nickel boride Ni2B (space group No. 140), (211) surface, slab: large by RPBE -> RPBE Ead(NH3) -0.71 eV, H2O adsorption energy minus NH3 adsorption energy using the RPBE functional 0.419 eV
Pb5V3O12F (space group P63/m), (0001) surface by RPBE (remark: relaxed again to a volume 11% larger than its try's) -> RPBE Ead(NH3) -0.37 eV
manganese iron silicide Mn2FeSi (space group No. 216), (110) surface by RPBE -> RPBE Ead(NH3) -0.45 eV
copper nickel oxide CuNi2O4 (space group No. 227), (100) surface, slab: large by RPBE -> RPBE Ead(NH3) -0.62 eV